When a neutral missing bromine atom in rock-salt silver(I) bromide (space group Fm3̄m) (Br-rich limit, 32-atom supercell) is calculated with r2SCAN, the E_f is 2.17 eV. When the neutral hydrogen self-interstitial in orthorhombic BaP₂O₄H₄ (space group Ccce) (44-atom supercell) is calculated with r2SCAN+rVV10, the total spin magnetic moment of the cell is 1 μB and the largest single-site spin moment (m_max) is 0.101 μB. When tetragonal VCo₃Ni₄ (space group I4/mmm) is calculated with r2SCAN (remark: doubtful), the net magnetization is 0.81 μB per atom. We ran r2SCAN on tetragonal Rb₄NaAgLi₂Te₄ (space group I4̄2m) and found that its formation enthalpy is -1.11 eV/atom. We ran r2SCAN on a neutral missing selenium atom in cubic Ag₃VSe₄ (space group P4̄3m) (32-atom supercell) and found that its mean radial shift ⟨Δr⟩ of the defect's first neighbours (negative if inward) is -0.573 angstrom and its max. displacement of host atoms is 0.852 angstrom. When monoclinic Ti₂NiP (space group P2₁/m) is calculated with r2SCAN, the atomic volume is 13.9 Å³ per atom. We ran r2SCAN+D3(BJ)-ATM on a neutral missing magnesium atom in tetragonal MgLa₂InN (space group P4/mmm) (30-atom simulation cell, with respect to the elemental phases) and found that its E_f is 1.30 eV. When rhombohedral Ba₃Sr₃Sn₂O₂ (space group R3̄m) is calculated with LAK, the formation enthalpy is -1.58 eV/atom. We ran PBEsol on Ag substituting for Cd (site 3 of 3) in Cd3Hg4ZnS8 (space group Pm) (1 in 6) and found that its energy of substitution is 1.81 eV. We ran WC on a neutral Te vacancy in Sr4SbTe3 (space group Pm-3m) (32-atom cell, from the pure elements) and found that its E_f is 2.10 eV. We ran PBEsol on monoclinic Sn₃Ge₃Si₅C (space group Cm) and found that its DOS within ~0.4 eV of EF is 0.129 states/eV per atom and its excess enthalpy over a mechanical mixture of Cm Sn₆Si₅C and Cm Ge₆Si₅C is 0.587 meV per atom. When Mo substituting for S (site 8 of 8) in AsS2 (space group P21) (1 in 16) is calculated with r2SCAN+rVV10, the a-axis lattice constant is 6.968 angstrom, the unit-cell parameter b is 10.27 angstrom, the lattice parameter c is 7.812 angstrom, the average distance from the impurity site to its closest neighbour is 2.075 angstrom and the per-atom volume change ΔV/V0 is -1.271 %. We ran HSE06 on a (101) slab of tetragonal VCu₂ (space group I4/mmm) (slab thickness = 9.8 Å) (remark: doubtful: it includes the strain energy of another functional's geometry) and found that its E_surf is 2.06 J/m^2. We ran PBEsol on a magnesium atom occupying an indium lattice site in rhombohedral InGaZnO₄ (IGZO) (space group R3m) (site fraction 1/4) (remark: doubtful: the moment doesn't fit the electron count, so bands are partly filled on this k-mesh) and found that its total spin magnetic moment of the cell is 0.886 μB and its largest single-site spin moment (m_max) is 0.073 μB. We ran r2SCAN on tetragonal Tl₂SeI₄ (space group I4/mmm) and found that its a-axis lattice constant is 8.124 angstrom and its lattice parameter c is 8.996 angstrom. We ran r2SCAN on a neutral As interstitial in InGa5P5As (space group Cm) (36-atom cell) and found that its max. displacement of host atoms is 0.639 angstrom. We ran HSE06 on tetragonal LaCr₂SiGeC (space group P4mm) and found that its computed band gap is 0.00 eV. When an arsenic atom occupying a tellurium lattice site in monoclinic Cu₂ZnSiSe₂Te₂ (space group C2) (site fraction 1/12) is calculated with r2SCAN, the a-axis lattice constant is 12.78 angstrom, the unit-cell parameter b is 5.723 angstrom, the lattice parameter c is 5.719 angstrom, the average of the 4 shortest interatomic distances from the doping site is 2.361 angstrom and the per-atom volume change ΔV/V0 is -1.019 %. We ran r2SCAN on a scandium atom occupying a tantalum lattice site in alpha-tantalum hemicarbide (site fraction 1/18) and found that its energy of substitution is 0.48 eV. When a (010) slab of monoclinic Nb₅GaSn₂ (space group C2/c) (slab thickness = 10.6 Å) is calculated with PBEsol, the E_surf is 2.13 J/m^2. We ran mBEEF on a (100) slab of tetragonal Ba₂Ca₂SbBiS (space group I4mm) (slab thickness = 10.4 Å) (remark: doubtful: it includes the strain energy of another functional's geometry) and found that its E_surf is 0.51 J/m^2. When a (010) slab of orthorhombic KLiBr₂ (space group Cmcm) (slab thickness = 14.5 Å) is calculated with r2SCAN, the conduction band minimum below the vacuum level is 2.05 eV. We ran HSE06 on cubic Mg₂Pd₆B (space group Fm3̄m) (remark: doubtful: it includes the strain energy of another functional's geometry) and found that its formation enthalpy is -0.76 eV/atom. When a neutral missing molybdenum atom in cubic VWMoRu (space group F4̄3m) (32-atom simulation cell, with respect to the elemental phases) is calculated with PET-MAD-S 1.6 (machine-learned potential), the E_f is 2.63 eV. When a neutral missing carbon atom (next to 6 V) in rhombohedral Zr₃V₂C₅ (space group R3̄m) (40-atom simulation cell, with respect to the elemental phases) is calculated with r2SCAN, the E_f is -0.28 eV. We ran PET-MAD-S 1.6 (machine-learned potential) on the (100) surface of CaAg2Zn2 (space group I4/mmm) (6.3 Å film) and found that its E_surf is 0.88 J/m^2. We ran r2SCAN+D3(BJ) on Se substituting for Te (site 3 of 3) in Mo2V2S5Te3 (space group Cm) (1 in 6) and found that its a-axis lattice constant is 26.37 angstrom, its unit-cell parameter b is 3.226 angstrom, its lattice parameter c is 5.720 angstrom, its average of the 3 shortest interatomic distances from the doping site is 2.494 angstrom and its per-atom volume change ΔV/V0 is -1.292 %. When rhombohedral Ti₂TaNbC₃ (space group R3m) is calculated with PET-OMat-S (machine-learned potential) (remark: doubtful: the cell is unstable against strain in DFT), the elastic stiffness constant C11 is 391.6 GPa, the elastic stiffness constant C12 is 132.8 GPa, the elastic stiffness constant C13 is 127.6 GPa, the elastic stiffness constant C33 is 330.1 GPa and the elastic stiffness constant C44 is -11.23 GPa. We ran r2SCAN on triclinic La₈Bi₂SbAs₃Te₂ (space group P1̄) and found that its computed band gap is 0.00 eV. We ran TPSS on a neutral missing hafnium atom in cubic MgHfNi₄ (space group F4̄3m) (24-atom supercell) and found that its DOS within ~0.4 eV of EF is 0.877 states/eV per atom. We ran PBEsol on a (001) slab of tetragonal Ni₈Te (space group I4/mmm) (slab thickness = 3.6 Å) and found that its E_surf is 1.99 J/m^2. We ran r2SCAN on a (101) slab of tetragonal PdAgSn₄ (space group P4/mmm) (slab thickness = 3.8 Å) and found that its electron work function is 4.36 eV.